First-principles data

Compound, Space group, System, Functional, Remark, Top optical phonon [cm⁻¹]
Cu₂CoBaO₄, P4/mmm, at the lattice parameters of SrCoCu₂O₄, r²SCAN, without LO-TO splitting, 630